Computed values

crystal & space group & theory & volume [Å³ per atom] \\
\hline
trigonal AlIn2N3 & P-3m1, trigonal & PET-OMAD-S (machine-learned potential) & 11.1 \\